Task: estimate the vdW-DF-cx result for intermetallic Pt₈PdCu₂ (space group No. 12).
Answer: density of states within about 0.4 eV of the Fermi energy 1.184 states/eV per atom

Q: What does N12 give for Pb(Cu) in lanthanum copper oxide (La₂Cu₂O₅) (space group No. 55) (substituted fraction x = 1/8)?
A: The density of states within about 0.4 eV of the Fermi energy is 0.231 states/eV per atom.

Task: estimate the DFT-LDA result for Pt2 S1 Te3 (space group No. 12).
Answer: density of states within about 0.4 eV of the Fermi energy 0.293 states/eV per atom

Q: What does HISS give for Va(C)⁰ in titanium gallium carbide (Ti₃GaC) (space group No. 65) (30-atom supercell)?
A: The density of states within about 0.4 eV of the Fermi energy is 0.489 states/eV per atom.

Q: What does rMS-RPBEl give for B(N) in δ-WN (space group No. 187) (doped with 12.5% boron)?
A: The density of states within about 0.4 eV of the Fermi energy is 0.434 states/eV per atom.

Task: estimate the DFT-LDA result for As(Cu) (site 1 of 2) in famatinite-type Cu₃SbSe₄ (substituted fraction x = 1/12).
Answer: density of states within about 0.4 eV of the Fermi energy 0.416 states/eV per atom

Q: What does r2SCAN meta-GGA give for Pt(Ni) (next to 2 Cu, 6 Fe and 4 Ni) in intermetallic Fe₅Ni₆Cu (space group No. 65) (substituted fraction x = 1/18)?
A: The density of states within about 0.4 eV of the Fermi energy is 0.608 states/eV per atom, the spin polarization near the Fermi level is -56.44 %, the total spin moment per cell is 56.9 μB and the largest local spin magnetic moment μ_spin is 3.154 μB.

Task: estimate the optB88-vdW result for a neutral Hf vacancy (next to 3 S, 2 Se and 1 Te) in Hf3S2SeTe3 (space group Cm) (27-atom cell) (remark: doubtful: the cell, or its vacuum, may be too small for this result).
Answer: density of states within about 0.4 eV of the Fermi energy 0.066 states/eV per atom

Task: estimate the OFR2 result for Pt substituting for Ni in δ-Al3Ni2 (space group P-3m1) (1 in 12).
Answer: density of states within about 0.4 eV of the Fermi energy 0.281 states/eV per atom

Task: estimate the DFT (PBEsol) result for intermetallic Ca₆Zn₅Ga (space group No. 65).
Answer: density of states within about 0.4 eV of the Fermi energy 0.610 states/eV per atom

Q: What does DFT-LDA give for In5As3Sb2 (space group C2/m)?
A: The density of states within about 0.4 eV of the Fermi energy is 0.544 states/eV per atom.

Task: estimate the r2SCAN meta-GGA result for Fe substituting for Ga in Ni2GaO4 (space group I41/amd) (1 in 4).
Answer: density of states within about 0.4 eV of the Fermi energy 0.430 states/eV per atom, spin polarization near the Fermi level 96.15 %, total spin moment per cell 17 μB and largest local spin magnetic moment μ_spin 3.761 μB

Task: estimate the DFT (PBEsol) result for Te substituting for S in Sc2SbS (space group R-3m) (1 in 7).
Answer: density of states within about 0.4 eV of the Fermi energy 0.446 states/eV per atom

Task: estimate the vdW-DF-cx result for Laᵢ⁰ in intermetallic SrLaIr (space group No. 156) (27-atom supercell).
Answer: density of states within about 0.4 eV of the Fermi energy 0.627 states/eV per atom

Q: What does HSE06+D3(BJ) give for tantalum tin sulfide (TaSn₃S₈) (space group No. 12)?
A: The density of states within about 0.4 eV of the Fermi energy is 0.114 states/eV per atom.

Q: What does DFT-LDA give for Va(Sc)⁰ (next to 6 Ga and 1 Ge) in scandium gallium germanide (Sc₄Ga₃Ge) (space group No. 25) (32-atom supercell)?
A: The density of states within about 0.4 eV of the Fermi energy is 0.757 states/eV per atom.